Calculated properties

elementary step Al(CH₃CH(CH₂)CH₃)2(Me-amd)* → Al(CH₃CH(CH₂)CH₃)(Me-amd)* + CH₃CH(CH₂)CH₃* over CoAl(110) with mixed Al/Co termination, Me-amd: N,N'-dimethylacetamidinate | rev-vdW-DF2 (remark: the saddle has no imaginary mode on a rigid slab) | Al-C distance in the transition state (breaking bond): 2.81 Å | net Bader charge on the adsorbate in the transition state: -0.57 e | zero-point correction to the forward barrier: -0.01 eV
reaction Al(N(CH3)2)(C2H5)* → Al(N(CH3)2)* + C2H5* on Al/Sc-terminated Al3Sc(111) | rev-vdW-DF2 | Al-C distance in the transition state (breaking bond): 2.60 Å | magnitude of the transition state's imaginary frequency (rigid slab): 114 cm-1 | net Bader charge on the adsorbate in the transition state: -0.93 e | zero-point correction to the forward barrier: -0.06 eV
the reaction Al(CH3)3Br* → Al(CH3)2Br* + CH3* on Al-terminated Al3Ta(110) | rev-vdW-DF2 | Al-C distance in the transition state (breaking bond): 3.40 Å | magnitude of the transition state's imaginary frequency (rigid slab): 42 cm-1 | net Bader charge on the adsorbate in the transition state: -0.80 e | zero-point correction to the forward barrier: 0.00 eV
the reaction Al(C2H5)* → Al* + C2H5* on Al-terminated θ-CuAl2(001) | rev-vdW-DF2 | Al-C distance in the transition state (breaking bond): 2.39 Å | magnitude of the transition state's imaginary frequency (rigid slab): 38 cm-1 | net Bader charge on the adsorbate in the transition state: -0.35 e | zero-point correction to the forward barrier: -0.03 eV
dissociation of Al(CH₃CH(CH₂)CH₃)Cl* into AlCl* and CH₃CH(CH₂)CH₃* on Al-terminated γ-TiAl(110) | rev-vdW-DF2 | Al-C distance in the transition state (breaking bond): 2.62 Å | magnitude of the transition state's imaginary frequency (rigid slab): 40 cm-1 | net Bader charge on the adsorbate in the transition state: -0.96 e | zero-point correction to the forward barrier: -0.01 eV
fragmentation of adsorbed AlH(CH₃)Cl into AlHCl and CH₃ adspecies on Al-terminated Al₃Ti(110) | rev-vdW-DF2 (remark: the saddle is mainly another motion than the bond's breaking) | Al-C distance in the transition state (breaking bond): 2.02 Å | magnitude of the transition state's imaginary frequency (rigid slab): 51 cm-1 | net Bader charge on the adsorbate in the transition state: -0.72 e | zero-point correction to the forward barrier: -0.03 eV